First-principles data

## tetragonal KZnBi (P4/nmm)
DFT-r2SCAN results
volume: 30.7 A^3/atom

## orthorhombic MgHg2Be2Te5 (Imm2)
DFT-PBEsol results
volume: 29.0 A^3/atom